Simulation summary

| compound | space group | theory | E_form [eV per atom] |
|---|---|---|---|
| ScRhIn | P-62m | DFT (r2SCAN) | -0.8 |
| Y3Cu2Zn7 | R-3m, #166 | DFT (r2SCAN) | -0.3 |
| Sc2Cu4As5 | I4/mmm | DFT (r2SCAN) | -0.6 |
| Ti3Pd4Al | Pmma, #51 | DFT (r2SCAN) | -0.6 |